Calculated properties

Within PBE, WMoAl10 (P312, no. 149) is found to have a lattice constant a of 4.913 Å and a lattice constant c of 8.881 Å.

Within PBE+D3(BJ), In3GaSe4 (P3m1, no. 156) is found to have a lattice constant a of 3.960 Å and a lattice constant c of 16.71 Å.

InGa2As2Sb (P3m1, no. 156) was studied in r2SCAN, where its lattice constant a equals 4.214 Å, its lattice constant c equals 10.44 Å, its density equals 5.439 g/cm³, its mean distance to the nearest neighbour equals 2.549 Å and its shortest distance between two atoms equals 2.467 Å.

Within rev-vdW-DF2, Cr substituting for W in WMoTe4 (P-6m2) (1 in 4) (remark: doubtful) is found to have a lattice constant a of 3.530 Å, a lattice constant c of 14.04 Å, a mean distance from the doped site to its 6 nearest neighbours of 2.662 Å and a change in volume per atom of -0.609 %.